Simulation summary

Ru(0001), with a quarter layer of O in hcp hollows (2×2), surface Ru atom (bonded to H and 9 Ru; 1.2 Å below the adsorbate-free surface's top heavy atom) beside intact adsorbed AlH3(NMe3), coverage 0.99 per nm² by r2SCAN+rVV10 (remark: at best metastable, as a reacted form is lower) => Ru–H bond length 1.68 Å, shortest Ru–Ru bond 2.58 Å, maximum bond distance r_max(Ru–Ru) 2.74 Å